{"formula": "rhombohedral scandium sesquioxide (Sc2O3)", "sg": "R3m, #160", "xc": "PBEsol", "ΔE relative to Pna21 [meV atom⁻¹]": 50.08}
{"formula": "rhombohedral magnesium silicon nitride (MgSiN2)", "sg": "R-3m, #166", "xc": "CHGNet 0.3.0 (machine-learned potential)", "ΔE relative to Pna21 [meV atom⁻¹]": 316.4}
{"formula": "stishovite (SiO2)", "sg": "P42/mnm", "xc": "MACE-MPA-0 (machine-learned potential)", "ΔE relative to Pna21 [meV atom⁻¹]": 207.0}
{"formula": "monoclinic zinc germanium dinitride (ZnGeN2)", "sg": "P21/c, #14", "xc": "vdW-DF-cx", "ΔE relative to Pna21 [meV atom⁻¹]": 93.62}